Calculated properties

We ran r2SCAN meta-GGA on ZrTe2O8 (#3) and found that its volume is 13 Å³/atom. When barium tetragermanate (#188) is calculated with r2SCAN meta-GGA, the formation energy is -2.1 eV/atom. We ran r2SCAN meta-GGA on W7Fe8RuSi8 (#216) and found that its formation energy is -0.1 eV/atom. When hexagonal GeSb4Te7 (P-3m1) is calculated with r2SCAN+D4, the bulk modulus is 31 GPa.